DFT (r2SCAN) predicts that interstitial O at the Σ11 (113)[1-10] symmetric tilt grain boundary in L12 Al3Sc (0.9 solute atoms/nm²) (remark: not checked against measurements) has a segregation energy at the most favorable site relative to the corresponding bulk Al₃Sc site, negative if segregating of -1.13 eV.